First-principles data

formula & symmetry & system & theory & remark & result \\
\hline
ReMoSe4 & Cm, monoclinic & atomically thin sheet, 1-layer slab & PET-OMAD-S (machine-learned potential) & doubtful: it includes the strain energy of another functional's geometry & heat of formation -0.43 eV atom⁻¹ \\
Fe6LiGe4 & R-3m, rhombohedral & (0001) facet, 6.4 Å thin film & PBEsol & - & DOS within ~0.2 eV of EF 0.810 states/eV per atom; degree of spin polarisation around EF -34.41 %; max. atomic spin moment ms 1.896 Bohr magnetons \\
ZrGe2SiO8 & P2/m, monoclinic & - & PBEsol & - & theoretical bandgap 1.57 eV \\
Zr3CN & R3c, rhombohedral & S substitutional on C, S doping level: 25% & PBEsol & - & DOS within ~0.4 eV of EF 0.536 states/eV per atom \\